InGaPAs [R3m], -0.5% biaxial strain in the (0001) plane by PET-OMat-S (machine-learned potential) -> strain energy 0.452 meV atom⁻¹, half-trace of the in-plane stress tensor (compression negative) -0.595 GPa